{"compound": "Si", "space_group": "Fd-3m", "system": "carbon replacing silicon at the Shockley partial of 90° character, Burgers vector 1/6⟨112⟩, line along ⟨110⟩, glide plane (111), core structure: glide set, with the double-period reconstruction, one defect per 15.4 Å of line", "method": "HSE06 on r2SCAN geometries", "remark": "the same calculation in r2SCAN missed its lab check", "Eb to the dislocation (Eb > 0 attractive), EF − E_VBM = 0.09 eV [eV]": 0.93, "Eb to the dislocation (Eb > 0 attractive), EF − E_VBM = 0.97 eV [eV]": 0.93}
{"compound": "SiC", "space_group": "P63mc", "system": "C-site O at the C-core 30° partial (Shockley type, basal plane), 4H polytype, Burgers vector 1/3⟨1-100⟩, line along ⟨11-20⟩, glide plane (0001), core structure: glide set, with its core atoms paired along the line, one defect per 12.3 Å of line", "method": "DFT (r2SCAN)", "remark": "this method missed its lab check in Si", "Eb to the dislocation (Eb > 0 attractive), EF − E_VBM = 0.44 eV [eV]": 2.61, "Eb to the dislocation (Eb > 0 attractive), EF − E_VBM = 1.85 eV [eV]": 4.74}
{"compound": "GaAs", "space_group": "F-43m", "system": "Ga vacancy at the As-core 30° Shockley partial, Burgers vector 1/6⟨112⟩, line along ⟨110⟩, glide plane (111), core structure: glide set, with its core atoms paired along the line, one defect per 16.0 Å of line", "method": "DFT (r2SCAN)", "remark": "this method missed its lab check in Si; includes the potential of a charged line, which depends on the cell", "Eb to the dislocation (Eb > 0 attractive), EF − E_VBM = 0.1 eV [eV]": 1.24, "Eb to the dislocation (Eb > 0 attractive), EF − E_VBM = 0.65 eV [eV]": 1.07}
{"compound": "GaN", "space_group": "P63mc", "system": "Fe_Ga at a c-type screw threading dislocation, [0001] Burgers vector, [0001] line, energetically preferred core among those found, defect–defect distance along the line 10.4 Å", "method": "DFT (r2SCAN)", "remark": "this method missed its lab check in Si; an electronic state is unsure", "defect–dislocation interaction energy at EF = Eg/2 above the VBM, attraction counted as positive, charge +1 at the core and 0 in bulk [eV]": 1.14, "dislocation binding energy of the defect with charge +1, positive if attractive [eV]": 2.32, "dislocation binding energy of the defect with charge 0, positive if attractive [eV]": 0.98}